According to r²SCAN+rVV10, a C atom (in C8H12HfNO2; bonded to H, 2 C and Hf; one of 5 alike) of the adsorbed product of the step O-Hf(C5H5)(NMe2)2* + HCOOH → O-Hf(C5H5)(NMe2)(O2CH)* + HNMe2 (earlier: HfCp(NMe2)3 binds at O-H and loses NMe2 as HNMe2) on α-cristobalite SiO2(101) with 4.9 single silanols per nm² (coverage 0.61 per nm²) (remark: the product may have lower forms) has a bonded C–H distance of 1.08 angstrom, a lower end of the C–C bond-length range of 1.41 angstrom, a C-C bond length (max) of 1.42 angstrom, a bonded C–Hf distance of 2.49 angstrom and a Δz above the uppermost heavy atom of the adsorbate-free surface of 3.5 angstrom.
According to r²SCAN+rVV10, a C atom (bonded to H, O and 2 C) of intact adsorbed iPrOH on bare Ru(0001) (coverage 0.99 per nm²) has a bonded C–H distance of 1.11 angstrom, a bonded C–O distance of 1.46 angstrom, a lower end of the C–C bond-length range of 1.50 angstrom, a C-C bond length (max) of 1.51 angstrom and a Δz above the uppermost heavy atom of the adsorbate-free surface of 3.0 angstrom.
According to r²SCAN+rVV10, a C atom (bonded to H, 2 C and Ru; one of 4 alike) of intact adsorbed tricarbonyl(1,3-cyclohexadiene)ruthenium on bare, unpassivated (110) RuAl (θ = 1.00 nm⁻²) has a bonded C–H distance of 1.09 angstrom, a lower end of the C–C bond-length range of 1.41 angstrom, a C-C bond length (max) of 1.50 angstrom, a bonded C–Ru distance of 2.35 angstrom and a Δz above the uppermost heavy atom of the adsorbate-free surface of 3.5 angstrom.
According to r²SCAN+rVV10, a C atom (bonded to H and 2 C, and to 2 W of the surface) of intact adsorbed Ru(EtCp)2 on clean W(110) (θ = 0.88 nm⁻²) (remark: partly dissociated, with a bond stretched by over 18%) has a bonded C–H distance of 1.17 angstrom, a lower end of the C–C bond-length range of 1.49 angstrom, a C-C bond length (max) of 1.51 angstrom, a shortest C–W_surf bond distance of 2.30 angstrom, a longest C–W(surf) bond length of 2.40 angstrom and a Δz above the uppermost heavy atom of the adsorbate-free surface of 1.9 angstrom.